Computed values

Ba2SrTe3 (space group No. 164) | r2SCAN+rVV10 shifted to the HSE06 gap | ordinary refractive index at 589 nm 2.52 | n (E ∥ c, λ = 589 nm) 2.53